## Cu2GaS3 (Fdd2)
DFT-r2SCAN results
shear modulus μ: 32 GPa
E: 86 GPa

## LaO4Sc2 (C2/m, #12)
DFT-r2SCAN results
net spin moment: 0.00 μB per atom

## Ir14Mo10Ru15Zn21 (C2/m, #12), (0 0 1) surface plane
RPBE results
RPBE-calculated carbon adsorption energy ΔE_C*: 2.87 eV

## CuGePt14 (P-1, #2)
DFT-r2SCAN results
shear modulus μ: 53 GPa
E: 149 GPa